Simulation summary

compound & symmetry & system & functional & remark & highest zone-center phonon frequency [cm-1] \\
\hline
tetragonal carbon diselenide (CSe₂) & P4₂/mnm & under 0.5 GPa & HSE06+D3 & without LO-TO splitting & 1313 \\